When the gas-phase dissociative electron attachment e⁻ + Ga(O)Me → GaMe + O⁻ is calculated with B2GP-PLYP-D3(BJ)//ωB97X-D3(BJ) (remark: not checked against measurements), the 0 K thermochemical threshold energy is 3.10 eV.
We ran r2SCAN+rVV10 on the reaction O-H* + WCl5 → O-WCl4* + HCl at a full inhibitor layer of acetic acid (bound by AcOH + OH* → C2H3O2* + H2O; 5.4 per nm²), less one molecule per cell, on amorphous Al$_2$O$_3$ with 7.2 OH/nm² (1.11 nm² supercell) (remark: not checked against measurements; from a constrained structure, not a true saddle; one patch of a glass that a learned potential made; the reference layer relaxed to a lower form; the slab has a lower form) and found that its saddle-point energy relative to the isolated reactants is 1.48 eV, its E$_{TS}$ − E$_{IS}$, with the adsorbed state as initial state (IS) is 3.12 eV and its shift of the transition-state energy by the inhibitor, inhibited less uninhibited surface, each at its best site is 2.89 eV.
When an In atom (bonded to 5 O; 3.67 Å from the defect) at an O vacancy holding one H (charge +1; as H on metal; the missing O was bonded to 3 In and 1 Zn; nearest metals In at 2.0 Å, In at 2.2 Å, Zn at 2.2 Å, In at 2.7 Å and In at 3.5 Å) in amorphous mixed oxide of indium, gallium and zinc in the atomic proportions 5:1:3 is calculated with HSE06 on r2SCAN geometries (remark: such values missed their lab check, which had only other elements; a learned potential made the glass), the quadrupole coupling constant C_Q of ¹¹⁵In is -168 MHz.
We ran r2SCAN + Boltzmann transport with a constant mean free path on Ir3Sn7 (Im-3m) (r2SCAN structure) (remark: this method missed its lab check) and found that its apparent carrier concentration from the magnitude of the mean Hall coefficient at 295 K is 0.0366 ×10²² cm⁻³ and its carrier Hall mobility normalised to a mean free path of 1 nm at 295 K is 11.6 cm2/V·s.
We ran r2SCAN+rVV10 on TiO$_2$ (rutile) ((100) film at -1% biaxial strain, space group Pnnm) (remark: not checked against measurements) and found that its strain energy with respect to the stress-free structure is 6.3 meV per formula unit and its average biaxial stress (+ tensile, − compressive) is -3.3 GPa.
We ran RPBE on migration of oxygen in the plane of the coincidence interface between Rh(111) and the Ti-terminated (111) face of TiN (near-coincidence 16:13 cell, rotated through 13.9°, TiN layer under -0.4% and -0.4% in-plane strain) (remark: the same calculation in r2SCAN missed its lab check; an idealized interface) and found that its ΔE$_{sub}$ of O relative to the most stable O state there is 0.44 eV and its relative stability of the O interstitial (energy above the lowest-energy O state there) is 0.00 eV.
We ran PBE0-D3(BJ)//ωB97X-D3(BJ) on the gas-phase dissociative ionization e⁻ + Ge(tBu)Cl3 → GeCl3 + tBu⁺ + 2 e⁻ (remark: not checked against measurements) and found that its 0 K thermochemical threshold energy is 9.69 eV.
We ran GGA-PBEsol on NbRhP (Pnma) (after r2SCAN structural relaxation, unit cell with b < a < c) and found that its (ρ₀λ)_a, constant mean free path is 17.6 ×10⁻¹⁶ Ω m², its ρ₀λ product along b (constant mean free path approximation) is 13.5 ×10⁻¹⁶ Ω m², its ρ₀λ product along c (constant mean free path approximation) is 18.1 ×10⁻¹⁶ Ω m² and its ρ$_{0λ}$ from the directionally averaged conductivity in the constant-mean-free-path approximation is 16.1 ×10⁻¹⁶ Ω m².
When the dissociative step AlF → Al + F with all species adsorbed on Al/Co-terminated CoAl(110) is calculated with RPBE//rev-vdW-DF2, the E$_a$ from the adsorbed reactant is 1.70 eV and the TS energy vs. gas-phase reactant is -0.85 eV.
When CH$_3$NCCH$_2$ adsorbed on Si-terminated IrSi(011) (axes b < a < c) is calculated with optB88-vdW//rev-vdW-DF2 (remark: the same calculation in rev-vdW-DF2 missed its lab check), the E$_{ads}$ (negative if bound) is -2.50 eV and the formation energy w.r.t. CH$_4$(g) + NH$_3$(g) + H$_2$(g) is 2.53 eV.
When Rh(Me-amd)(CO)2 adsorbed on Rh(111) (Me-amd: N,N'-dimethylacetamidinate) is calculated with rev-vdW-DF2, the adsorbate C–C bond length is 1.49 Å, the d(Rh–O) in the adsorbate is 2.13 Å and the largest C-O bond length inside the adsorbate is 1.25 Å.
We ran CCSD(T)//ωB97X-D3(BJ) on gaseous SbH2Et (name: ethyldihydridoantimony) (remark: not checked against measurements; the ion is at best metastable) and found that its adiabatic electron affinity EA_ad is -0.68 eV and its negative-ion vertical detachment energy is 0.25 eV.
When CH$_2$CC on Al/Ni-terminated NiAl(110) is calculated with optB88-vdW//rev-vdW-DF2 (remark: the same calculation in rev-vdW-DF2 missed its lab check), the formation energy w.r.t. CH$_4$(g) + H$_2$(g) is 4.35 eV.
We ran rev-vdW-DF2 on CHOH on the Si-terminated (111) surface of C54-phase TiSi$_2$ and found that its q$_{Bader}$(ads) is -1.04 e, its adsorbate-induced work function change, one adsorbate per 1.36 nm² is -0.18 eV and its highest unscaled harmonic adsorbate frequency ω$_{max}$ is 3508 cm⁻¹.
When TiCl$_4$ adsorption on fluorinated rutile-phase GeO$_2$(110) (5.6 F_t and 5.6 F_br per nm²) (adsorbed without dissociation, 0.93/nm²) is calculated with r2SCAN+rVV10, the minimum non-bonding separation of adsorbate Ti from surface F is 3.10 Å and the largest change in Ti–Cl bond distance upon adsorption is 0.012 Å.
When a Ti interstitial defect in W$_2$C (P-31m) is calculated with RPBE on r2SCAN geometries (remark: not checked against measurements), the dissolution energy of Ti, referenced to bulk Ti is 4.26 eV.
When the reaction Ga(acac)* + 2 F* → Ga vacancy + GaF2(acac)(g) at a top Ga atom (originally bonded to 5 F) on non-crystalline GaF$_3$ (1.39 nm² surface cell) is calculated with HSE06-D3(BJ)//r2SCAN+rVV10 (remark: not checked against measurements; one site of one small amorphous model), the E$_{des}$(etch product) is 2.66 eV.
When L21 ScPt$_2$In (r2SCAN-optimized geometry) is calculated with GGA-PBEsol (remark: the lattice has imaginary phonons at 295 K in one or more functionals), the ρ₀λ figure of merit in the constant-mean-free-path approximation is 9.67 ×10⁻¹⁶ Ω m².
When an O atom (bonded to 3 In and 1 Zn at 1.97 to 2.30 Å) in amorphous mixed oxide of indium, gallium and zinc in the atomic proportions 2:2:1 (quenched structure 7, no defects) is calculated with r2SCAN with semicore states (remark: such values missed their lab check; a learned potential made the glass), the C_Q(¹⁷O) is -2.70 MHz.
When the reaction COH* → CO* + H* on Co/Si-terminated CoSi2(110) is calculated with optB88-vdW//rev-vdW-DF2 (remark: not checked against measurements), the ΔE of reaction with adsorbates at infinite separation is -1.36 eV.
We ran RPBE on rescaled r2SCAN geometries on a freestanding 1.06 nm thick membrane with (110) surface orientation, made of IrAl (Pm-3m) (5-atomic-layer slab, ordered H adsorption on the top side at a coverage of 7.9 × 10¹⁴ atoms/cm²) (remark: not checked against measurements) and found that its surface binding energy per adsorbed H atom with respect to ½ H$_2$ (negative if favourable, not ZPE-corrected) is -0.52 eV.
When a Mg-for-Ti substitution in cubic SrTiO$_3$ is calculated with HSE06 hybrid DFT, the nearest-neighbor Mg-O distance (charge state 0) is 1.93 Å, the displacement of Mg from the lattice site in charge state 0 is 0.21 Å, the nearest-neighbor Mg-O distance (charge state -2) is 2.03 Å and the displacement of Mg from the lattice site in charge state -2 is 0.00 Å.
We ran RPBE + defect scattering theory on an Al interstitial in Al$_2$Sc (Fd-3m) (remark: not checked against measurements; a host atom left its site as it relaxed) and found that its Δρ$_0$/c in the dilute limit is 25.1 μΩ cm per at.%.
When gaseous AsF3 (name: arsenic trifluoride) is calculated with B2GP-PLYP-D3(BJ)//ωB97X-D3(BJ), the ionisation energy (vertical) is 12.82 eV.
We ran RPBE//rev-vdW-DF2 on the reaction WO2Cl2* + SiH3* → WO2Cl* + SiH3Cl* on Si-terminated tetragonal WSi2(112) (remark: this method puts whole depositions too far uphill) and found that its ΔE of reaction with adsorbates at infinite separation is 0.23 eV.
We ran r2SCAN meta-GGA on Al at the Σ11 (113)[1-10] STGB in fcc Ir (occupying Ir lattice sites, 1.17 solutes per nm²) and found that its shortest Al–Ir interatomic distance is 2.52 Å, its q$_{Bader}$(Al solute) is 2.29 e and its GB expansion along the plane normal, referenced to the clean GB is -0.01 Å.
When interstitial oxygen near the interface between amorphous Al$_2$O$_3$ and the underlying amorphous InGaZnO$_4$ (3.9 Å into the amorphous InGaZnO4 from interface 1, bonded to 1 Ga + 2 O at charge +2, bonded to 1 Ga + 2 In at charge -2) is calculated with HSE06 hybrid DFT (remark: one site in one model; the glass itself may hold the carrier; its depth differs with its charge; this method missed its lab check), the (+2/+1) charge transition level above the a-InGaZnO$_4$ VBM is 0.71 eV, the depth of the (+2/+1) defect level below the conduction band edge of amorphous InGaZnO$_4$ is 1.92 eV, the (+2/+1) charge transition level above the a-Al$_2$O$_3$ VBM is 0.28 eV and the depth of the (+2/+1) defect level below the conduction band edge of amorphous Al$_2$O$_3$ is 5.16 eV.
We ran r2SCAN+rVV10 on nitrogen adatom on the bare monoclinic HfO$_2$ (001) facet (surface coverage 0.95 /nm²) (remark: the surface is metastable, as it has a lower form; a bond of the surface opens) and found that its length of the shortest adsorbate-to-surface N-Hf bond is 2.23 Å and its length of the shortest adsorbate-to-surface N-O bond is 1.37 Å.
When O-site N in amorphous In-Ga mixed oxide ([In]:[Ga] = 1:1) (O site, d(Ga–O) = 1.90, 1.92 Å and d(In–O) = 2.24 Å in the defect-free cell) is calculated with DD-PBE0 (remark: a learned potential made the glass; not checked against measurements, and a related check on crystals missed; a single hole may be bound too weakly; one site in one model; may include the glass's own relaxation), the (0/-) charge transition level below the CBM is 1.27 eV and the (0/-) charge transition level above the VBM is 2.30 eV.
We ran HSE06 hybrid DFT on an O vacancy holding two H in amorphous In-Ga-Zn oxide (In:Ga:Zn = 5:1:6) (remark: a learned potential made the glass; not checked against measurements) and found that its spread (1σ) over sites in the reaction energy per H of H$_2$ gas filling the vacancy, with charge 0 empty and 0 filled and the Fermi energy at the CBM is 0.20 eV and its spread (1σ) over sites in the reaction energy per H of H$_2$ gas filling the vacancy, with charge +2 empty and 0 filled and the Fermi energy at the CBM is 0.17 eV.
When gaseous BOCl⁻ (doublet, anion of: chlorooxoboron) is calculated with ωB97X-D3(BJ), the Hirshfeld charge of the boron atom is -0.11 e, the Hirshfeld charge of the oxygen atom is -0.53 e, the Hirshfeld charge of the chlorine atom is -0.36 e, the integrated spin density on the B atom (Hirshfeld partitioning) is 0.68, the integrated spin density on the O atom (Hirshfeld partitioning) is 0.11 and the integrated spin density on the Cl atom (Hirshfeld partitioning) is 0.21.
We ran optB88-vdW//rev-vdW-DF2 on VF2 (P42/mnm) (remark: not checked against measurements; has imaginary modes; open d shells are described poorly without a U) and found that its formation enthalpy is -2.7 eV per atom.